Calculated properties

We ran r2SCAN on Pt2NiAl3 (space group P-4m2) (at 4 GPa) and found that its change in volume is -2.498 %.
We ran r2SCAN on MoFe2Ge (space group Ama2) and found that its density is 8.604 g/cm³, its mean distance to the nearest neighbour is 2.428 Å, its lattice constant a is 4.653 Å, its lattice constant b is 6.811 Å, its lattice constant c is 6.827 Å and its mean distance from the Fe site to its 14 nearest neighbours is 2.769 Å.
We ran SevenNet-0 (machine-learned potential) on BaCaSnO4 (space group Cmc21) and found that its formation energy is -2.36 eV per atom.
When Fe4CoMn3 (space group P4/mmm) is calculated with PBEsol (remark: doubtful), the magnetic moment is 0.36 μB per atom.
When Ag₃AuS₂ (space group R32) is calculated with r2SCAN, the elastic constant C13 is 35.08 GPa, the elastic constant C33 is 59.47 GPa, the elastic constant C44 is 1.84 GPa and the Poisson's ratio (Hill average) is 0.449.
When CoIn₈ (space group P6̄2m) (+1.5% biaxial strain in the (0001) plane, other dimensions held) is calculated with PET-OMat-S (machine-learned potential), the energy relative to the unstrained cell is 2.248 meV/atom and the mean in-plane stress, positive in tension is 0.852 GPa.
We ran LDA on Ca₂PbBiO₆ (space group R3) and found that its density of states within about 0.2 eV of the Fermi level is 0.207 states/eV per atom.
We ran r2SCAN on B7N3P3As (space group Imm2) and found that its volume is 9.3 Å³ per atom.
We ran r2SCAN on H₆FeO₃F₃ (space group R3m) (remark: not the ground state; doubtful) and found that its electron effective mass is 9.08 electron masses.
When MgHF (space group Pmn21) is calculated with TASK, the electron effective mass is 0.53 electron masses.
We ran LDA on Bi2SiN2O2 (space group P-3m1) and found that its lowest optical phonon at the zone centre (negative if imaginary) is 64.44 cm⁻¹.
When Ti₃CoNi₂Si₃ (space group P3m1) is calculated with SCAN, the density of states within about 0.2 eV of the Fermi level is 0.498 states/eV per atom.
We ran PET-MAD-S 1.6 (machine-learned potential) on CaYSe₂ (space group R3̄m) (+3% biaxial strain in the (0001) plane) and found that its energy relative to the unstrained cell is 12.87 meV/atom and its mean in-plane stress, positive in tension is 2.763 GPa.
When Ti₃NbAl₈ (space group Cm) is calculated with revTPSS, the density of states within about 0.4 eV of the Fermi level is 0.443 states/eV per atom.
We ran HSE06 on ordered Sr₃Si₀.₅Ge₀.₅O (space group P4/mmm) and found that its formation energy is -1.40 eV per atom.
We ran r2SCAN+D3(BJ) on PbH₄ (space group C2/c) (at 2 GPa) (remark: doubtful) and found that its hole mass (harmonic mean over directions) is 0.922 m_e.